Compound; Symmetry; System; Functional; Result
NbVPt2; No. 123; -; PET-OMat-S (machine-learned potential); "GH 119.4 GPa; VRH-averaged elastic modulus E 304.7 GPa; C11 463.4 GPa; C12 67.78 GPa; C13 148.2 GPa; C33 382.9 GPa"
Mg5Hg2Se3Te4; No. 160; -; PET-OMat-S+D3(BJ) (machine-learned potential); "GH 12.89 GPa; VRH-averaged elastic modulus E 35.04 GPa; C11 62.16 GPa; C12 33.05 GPa; C13 28.42 GPa; C33 69.49 GPa"
Pb2Zr3O8; No. 12; -; SevenNet-l3i5 (machine-learned potential); "GH 27.95 GPa; VRH-averaged elastic modulus E 72.98 GPa; Poisson's ratio (Voigt–Reuss–Hill average) 0.306; polycrystalline longitudinal elastic wave velocity vl 3.973 km/s; speed of sound (shear waves, polycrystal) 2.102 km/s; Debye temperature from elastic constants 274.9 K"
Cs2KIrO6; No. 225; -; DFT-PBEsol; "GH 20.17 GPa; VRH-averaged elastic modulus E 51.88 GPa; C11 82.85 GPa; C12 19.11 GPa; C44 14.73 GPa"
Y2Zn2Cu; No. 12; cell parameters taken from La2Zn2Cu; PET-OMat-S (machine-learned potential); "GH 13.98 GPa; VRH-averaged elastic modulus E 37.00 GPa; Poisson's ratio (Voigt–Reuss–Hill average) 0.324; polycrystalline longitudinal elastic wave velocity vl 3.201 km/s; speed of sound (shear waves, polycrystal) 1.634 km/s; Debye temperature from elastic constants 190.0 K"
Y4Ru4Ga; No. 12; cell parameters taken from Y4Co4Ga; SevenNet-0 (machine-learned potential); "GH 22.06 GPa; VRH-averaged elastic modulus E 62.98 GPa; Poisson's ratio (Voigt–Reuss–Hill average) 0.427; polycrystalline longitudinal elastic wave velocity vl 4.676 km/s; speed of sound (shear waves, polycrystal) 1.665 km/s; Debye temperature from elastic constants 210.2 K"
CaLa2PbO6; R-3; -; MACE-MPA-0 (machine-learned potential); "GH 45.15 GPa; VRH-averaged elastic modulus E 114.9 GPa; C11 180.7 GPa; C12 80.67 GPa; C13 37.91 GPa; C33 117.2 GPa"
RuIrNi2Cu8; I4/mmm; -; MACE-MPA-0 (machine-learned potential); "GH 57.56 GPa; VRH-averaged elastic modulus E 154.2 GPa; C11 216.1 GPa; C12 143.7 GPa; C13 140.6 GPa; C33 175.0 GPa"